{"formula": "orthorhombic ZrSi₂", "sg": "Cmcm", "case": "freestanding [100]-oriented nanowire, 0.59 nm in diameter,, 6 atoms per unit cell, composition Zr₂Si₄, T = 300 K, transport along the wire axis", "xc": "PBEsol + non-self-consistent spin-orbit coupling on rescaled r2SCAN geometries", "remark": "not checked against measurements; run without spin, though it may be magnetic", "ballistic conductance at E − EF = -0.2 eV [G₀]": 4.98, "ballistic conductance at E − EF = -0.1 eV [G₀]": 4.82, "ballistic conductance at E − EF = +0.1 eV [G₀]": 3.00, "ballistic conductance at E − EF = +0.2 eV [G₀]": 2.14}
{"formula": "orthorhombic AlCu₃", "sg": "Pmmn", "case": "freestanding [100]-oriented nanowire, 0.63 nm in diameter,, transport along the wire at 300 K, repeat unit Al₃Cu₈ (11 atoms), axes chosen so that a is shorter than b", "xc": "r2SCAN", "remark": "not checked against measurements", "ballistic conductance Gb [G₀]": 4.65, "ballistic conductance per unit cross-sectional area [×10¹⁵ S/m²]": 1.14, "ballistic G/A as a fraction of the bulk value": 1.09, "relative conductivity σ/σ_bulk (constant-τ approximation, same τ for both)": 1.02}